{"compound": "orthorhombic bismuth tantalate", "system": "lithium interstitial defect (Li(i))", "method": "r²SCAN, against HSE06's band edges", "donor ionization energy [eV]": 0.61, "defect acceptor level above the valence band edge [eV]": 3.84, "ionisation energy of the defect's deepest level with respect to the closer band edge [eV]": 0.61}